Simulation summary

We ran MACE-MPA-0+D3(BJ) (machine-learned potential) on a free-standing 2D crystal of AlInSeTe and found that its mixing enthalpy ΔH_mix with respect to In2TeSe and Al2TeSe in the same 2D structure is 0.500 meV atom⁻¹.
When a free-standing 2D crystal of Al5InSe3Te3 is calculated with MACE-MPA-0+D3(BJ) (machine-learned potential), the mixing enthalpy ΔH_mix with respect to In2TeSe and Al2TeSe in the same 2D structure is 9.390 meV atom⁻¹.